Crystal; Case; Functional; Remark; Result
*SiCl3F → *SiCl2F + *Cl on t-WSi2(112) (tetragonal phase, Si-terminated); -; optB88-vdW//rev-vdW-DF2; "the same calculation in rev-vdW-DF2 missed its lab check; DFT didn't follow the whole path; the saddle is mainly another motion than the bond's breaking"; "E_TS − E_IS, with the adsorbed reactant as initial state 0.33 eV; transition-state level on the energy profile, with the gas-phase reactant as zero -0.17 eV"
reaction Al(acac)(CH3)* → Al(acac)* + CH3* on Rh(111); acac: acetylacetonate; RPBE//rev-vdW-DF2; -; E_TS − E_IS, with the adsorbed reactant as initial state 0.70 eV
CH3OH(a) → CH3(a) + OH(a) on the ruthenium (10-15) surface; -; optB88-vdW//rev-vdW-DF2; "the same calculation in rev-vdW-DF2 missed its lab check; a lower path, on which other bonds change too, may exist"; "E_TS − E_IS, with the adsorbed reactant as initial state 1.22 eV; transition-state level on the energy profile, with the gas-phase reactant as zero 0.18 eV"
COOH* → COH* + O* on Co(0001); -; r2SCAN+rVV10//rev-vdW-DF2; the same calculation in rev-vdW-DF2 missed its lab check; E_TS − E_IS, with the adsorbed reactant as initial state 0.91 eV
surface reaction Pt(CH2CHCH2)* → Pt(CH2CHCH)* + H* on the Si-terminated PtSi(011) surface (axes b < a < c); -; rev-vdW-DF2; "this method missed its lab check; the barrier may be too low, as DFT didn't follow the whole path"; E_TS − E_IS, with the adsorbed reactant as initial state 1.05 eV
elementary step Co(CH2CHCH2)(CO)2* → Co(CH2CHCH2)(CO)* + CO* on CoSi(100) with mixed Co/Si termination; -; rev-vdW-DF2; "this method missed its lab check; the barrier may be too low, as DFT didn't follow the whole path"; E_TS − E_IS, with the adsorbed reactant as initial state 0.22 eV
*SiH2Br → *SiH2 + *Br on t-MoSi2(112) (tetragonal phase, Si-terminated); -; optB88-vdW//rev-vdW-DF2; the same calculation in rev-vdW-DF2 missed its lab check; E_TS − E_IS, with the adsorbed reactant as initial state 0.50 eV
the reaction Ir(CH2CHCH2)* → Ir* + CH2CHCH2* on Al/Ir-terminated IrAl(110); -; RPBE//rev-vdW-DF2; DFT didn't follow the whole path; E_TS − E_IS, with the adsorbed reactant as initial state 1.87 eV
CH4* dissociation to CH3* + H* on Si-terminated RhSi(011), a MnP-type structure indexed with b < a < c; -; optB88-vdW//rev-vdW-DF2; the same calculation in rev-vdW-DF2 missed its lab check; "E_TS − E_IS, with the adsorbed reactant as initial state 1.26 eV; transition-state level on the energy profile, with the gas-phase reactant as zero 1.07 eV"
reaction HI* → H* + I* on Si-terminated TiSi(210) (axes b < c < a); -; r2SCAN+rVV10//rev-vdW-DF2; "the same calculation in rev-vdW-DF2 missed its lab check; the saddle is mainly another motion than the bond's breaking"; "E_TS − E_IS, with the adsorbed reactant as initial state 0.14 eV; transition-state level on the energy profile, with the gas-phase reactant as zero -0.54 eV"
the reaction CHCHCHCHC* → CHCHCHC* + CH* on Al/Rh-terminated RhAl(110); -; optB88-vdW//rev-vdW-DF2; the same calculation in rev-vdW-DF2 missed its lab check; E_TS − E_IS, with the adsorbed reactant as initial state 1.54 eV
reaction MoCp(CO)2(NO)* → Mo(CO)2(NO)* + (Cp)* on Mo(110) precovered with 1.7 (Cp) per nm²; 1.75 nm² cell; r2SCAN+rVV10//rev-vdW-DF2; "the same calculation in rev-vdW-DF2 missed its lab check on clean surfaces' barriers; an adsorbed state may be short-lived; it may split as it lands; the barrier may be too high, as the path starts above the reactants' lowest state"; E_TS − E_IS, with the adsorbed reactant as initial state 3.03 eV
formation of CH2CH* and H* from adsorbed C2H4 on (010)-oriented ScSi with Sc/Si surface termination (Miller indices for c < a < b); -; RPBE//rev-vdW-DF2; -; "E_TS − E_IS, with the adsorbed reactant as initial state 0.97 eV; transition-state level on the energy profile, with the gas-phase reactant as zero 0.62 eV"
the reaction SiH2N(CH3)2* → N(CH3)2* + SiH2* on Si-terminated C54-TiSi2(111); -; RPBE//rev-vdW-DF2; -; E_TS − E_IS, with the adsorbed reactant as initial state 0.59 eV
transfer of one hydrogen atom from adsorbed CH3NCH2 to the Mo/N-terminated β-Mo2N(001) surface to leave adsorbed CH3NCH; -; optB88-vdW//rev-vdW-DF2; the same calculation in rev-vdW-DF2 missed its lab check; "E_TS − E_IS, with the adsorbed reactant as initial state 0.38 eV; transition-state level on the energy profile, with the gas-phase reactant as zero -2.06 eV"
*SiFN(CH3)2 → *N(CH3)2 + *SiF on the Si-terminated (10-12) facet of TaSi2; -; r2SCAN+rVV10//rev-vdW-DF2; the same calculation in rev-vdW-DF2 missed its lab check; E_TS − E_IS, with the adsorbed reactant as initial state 0.43 eV
reaction Co(acac)2* → Co(CH3C(O)CHC(CH2)O)(acac)* + H* on Al/Co-terminated CoAl(110); acac: acetylacetonate; r2SCAN+rVV10//rev-vdW-DF2; "the same calculation in rev-vdW-DF2 missed its lab check; may be bound too weakly, as this method favours another spin; the slab's lower magnetic state isn't used"; "E_TS − E_IS, with the adsorbed reactant as initial state 0.16 eV; transition-state level on the energy profile, with the gas-phase reactant as zero -2.70 eV"
cyclo[C(CCH2)CHCHCHCH]* → cyclo[C(CCH2)CCHCHCH]* + H* on Ru/Si-terminated CsCl-type RuSi(110); -; r2SCAN+rVV10//rev-vdW-DF2; "the same calculation in rev-vdW-DF2 missed its lab check; the barrier may be too low, as DFT didn't follow the whole path"; "E_TS − E_IS, with the adsorbed reactant as initial state 1.05 eV; transition-state level on the energy profile, with the gas-phase reactant as zero -1.84 eV"
surface reaction CH3CH2CH* → CH3CH2C* + H* on the Si-terminated IrSi(011) surface (axes b < a < c); -; RPBE//rev-vdW-DF2; -; E_TS − E_IS, with the adsorbed reactant as initial state 1.16 eV
the reaction AlH(N(CH3)2)2* → Al(N(CH3)2)2* + H* on Al-terminated θ-CuAl2(001); -; RPBE//rev-vdW-DF2; -; "E_TS − E_IS, with the adsorbed reactant as initial state 0.44 eV; transition-state level on the energy profile, with the gas-phase reactant as zero -0.83 eV"
CH2N(C)CHC* → CH2NC* + CHC* on Ni-terminated δ-Ni2Si(100) (b < a < c); -; r2SCAN+rVV10//rev-vdW-DF2; the same calculation in rev-vdW-DF2 missed its lab check; E_TS − E_IS, with the adsorbed reactant as initial state 0.60 eV
NH2N* → NH2* + N* on Ir(211); -; r2SCAN+rVV10//rev-vdW-DF2; the same calculation in rev-vdW-DF2 missed its lab check; E_TS − E_IS, with the adsorbed reactant as initial state 0.62 eV
CHCHCCHC(a) → CHCCHC(a) + CH(a) on the nickel (111) surface; -; RPBE//rev-vdW-DF2; the barrier may be too low, as DFT didn't follow the whole path; E_TS − E_IS, with the adsorbed reactant as initial state 1.26 eV
elementary step CHC* → C2* + H* on the N-terminated (10-11) surface of ε-phase TaN; -; RPBE//rev-vdW-DF2; -; E_TS − E_IS, with the adsorbed reactant as initial state 0.98 eV